Calculated properties

the Σ41 (540)[001] symmetric tilt grain boundary in bcc Mo by DFT (r2SCAN) → closest Mo-Mo approach 2.44 Å